Calculated properties

## RbLi2H3 (P-3m1), magnesium substitutional on lithium (Mg_Li), on 1 of 8 sublattice sites
GGA-PBE results
substitution energy: 0.9 eV

## PbRe2O6 (R-3m), indium substitutional on rhenium (In_Re), on 1 of 6 sublattice sites
MACE-MPA-0 (machine-learned potential) results
substitution energy: 0.0 eV

## PbSnSTe (R3m), bismuth substitutional on tin (Bi_Sn), on 1 of 7 sublattice sites
GGA-PBEsol results
substitution energy: 0.7 eV

## GaAl3O6 (R-3), lead substitutional on gallium (Pb_Ga), on 1 of 4 sublattice sites
GGA-PBEsol results
remark: doubtful: it includes the strain energy of another functional's geometry
substitution energy: 5.0 eV

## TaNbO5 (Pm), W substituting for Ta, under +2.4% of biaxial strain in the (001) plane (on the ordered crystal's own axes), 1 in 4
GGA-PBE results
remark: doubtful: it includes the strain energy of another functional's geometry
substitution energy: 2.9 eV

## Hf2ZrS2Se4 (Cm), nitrogen substitutional on selenium (N_Se) (site 4 of 4), on 1 of 12 sublattice sites
SevenNet-0+D3(BJ) (machine-learned potential) results
substitution energy: 0.5 eV

## Zr3CN2 (P-1), silicon substitutional on carbon (Si_C), on 1 of 4 sublattice sites
GGA-PBE results
substitution energy: 3.5 eV

## MgCd2Zn3O6 (Cm), indium substitutional on cadmium (In_Cd) (site 2 of 2), on 1 of 6 sublattice sites
r²SCAN results
substitution energy: -0.7 eV

## In4CN3 (Pm-3m), As substituting for C, 1 in 4
GGA-PBEsol results
substitution energy: -0.9 eV

## elemental gallium-I, substitutional tin dopant (Sn_Ga), on 1 of 32 sublattice sites
GGA-PBEsol results
substitution energy: 0.2 eV

## MnFeAuAl (F-43m), Cu substituting for Au, 1 in 8
r²SCAN results
remark: doubtful: it includes the strain energy of another functional's geometry
substitution energy: 0.4 eV

## TaRe (Cmmm), manganese substitutional on rhenium (Mn_Re), on 1 of 16 sublattice sites
GGA-PBE results
substitution energy: 0.5 eV

## LaZnSbS (P4/nmm), zirconium substitutional on lanthanum (Zr_La), on 1 of 8 sublattice sites
PET-MAD-S 1.6 (machine-learned potential) results
substitution energy: 2.1 eV

## Hf2ZrCN2 (P3m1), boron substitutional on carbon (B_C), on 1 of 4 sublattice sites
PET-MAD-S 1.6 (machine-learned potential) results
substitution energy: 1.0 eV

## B2PN (P-4m2), selenium substitutional on phosphorus (Se_P), on 1 of 8 sublattice sites
GGA-PBEsol results
remark: doubtful: it includes the strain energy of another functional's geometry
substitution energy: 2.5 eV

## ZrSSe (C2/m), phosphorus substitutional on sulfur (P_S), on 1 of 12 sublattice sites
PBE+D3(BJ) results
substitution energy: 2.5 eV

## K2PdCl4 (P4/mmm), Sr substituting for K, 1 in 8
r2SCAN+rVV10 results
substitution energy: -2.0 eV

## Pt5InP (P4/mmm), Ga substituting for P, 1 in 4
GGA-PBE results
substitution energy: 0.2 eV

## Ga3Te2Se (C2/m), Fe substituting for Ga (next to 1 Ga, 2 Se and 1 Te), 1 in 18
PBE+D3(BJ) results
substitution energy: 1.8 eV

## CaPd2Ge2 (I4/mmm), lead substitutional on germanium (Pb_Ge), on 1 of 10 sublattice sites
GGA-PBE results
substitution energy: 0.9 eV

## NbSnS2Se2 (P3m1), nitrogen substitutional on sulfur (N_S) (next to 3 Nb), on 1 of 8 sublattice sites
PBE+D3(BJ) results
substitution energy: 1.0 eV

## Li4Br3Cl (Pm-3m), sulfur substitutional on bromine (S_Br), on 1 of 12 sublattice sites
MACE-MPA-0 (machine-learned potential) results
substitution energy: 2.1 eV

## indium gallium zinc oxide (InGaZnO4) (R3m), tin substitutional on gallium (Sn_Ga), on 1 of 4 sublattice sites
r²SCAN results
remark: doubtful: it includes the strain energy of another functional's geometry
substitution energy: 2.4 eV

## Sn2PtSe6 (P-3m1), gallium substitutional on tin (Ga_Sn), on 1 of 8 sublattice sites
GGA-PBE results
remark: doubtful: it includes the strain energy of another functional's geometry
substitution energy: 0.0 eV

## ZrTiN2 (R-3m), tungsten substitutional on titanium (W_Ti), on 1 of 7 sublattice sites
GGA-PBEsol results
remark: doubtful: it includes the strain energy of another functional's geometry
substitution energy: 3.3 eV

## Zr2BC (R-3m), tantalum substitutional on zirconium (Ta_Zr), on 1 of 14 sublattice sites
PW91 results
remark: doubtful: it includes the strain energy of another functional's geometry
substitution energy: -0.2 eV

## Ba2NbTiO6 (P4/mmm), potassium substitutional on barium (K_Ba), on 1 of 6 sublattice sites
GGA-PBE results
remark: doubtful
substitution energy: 1.5 eV

## K2AgBiSb2 (P-4m2), germanium substitutional on bismuth (Ge_Bi), on 1 of 4 sublattice sites
GGA-PBE results
substitution energy: 0.0 eV

## Ge6Si (P1), gallium substitutional on germanium (Ga_Ge) (site 1 of 12), on 1 of 24 sublattice sites
GGA-PBEsol results
remark: doubtful
substitution energy: 0.2 eV

## Mn3O4 (I41/amd), Fe substituting for Mn (site 1 of 2), 1 in 12
GGA-PBEsol results
substitution energy: 0.7 eV

## WMoS2Se2 (P3m1), iron substitutional on molybdenum (Fe_Mo), on 1 of 4 sublattice sites
PBE+D3(BJ) results
substitution energy: 2.5 eV

## ScInAl2S6 (R3), Ge substituting for Al (site 1 of 2), 1 in 8
r²SCAN results
substitution energy: 3.0 eV